Computed values

polar Pca2_1 Hf0.5Zr0.5O2(001) slab between the (110) faces of two chromium electrodes shorted together, 8 cation planes thick, ordered alloy, bcc Cr strained to fit the film, abrupt single-domain model, polarization counted from cubic fluorite, polarized from bottom to top, with one O moved from the film's outermost layer into the electrode at the top interface, one per 79 Å², neutral cell | r2SCAN+rVV10 (remark: not checked against measurements; the electrode is strained by up to 5.4%) | electron donation from the defect to the bottom electrode (BE) atoms by Bader partitioning: -0.08 | Bader electron transfer ΔN (defect → top-electrode atoms): -0.39 | QTAIM charge of the moved O: -1.29 e | penetration depth of the moved O into the electrode, measured from its first metal plane: 0.83 Å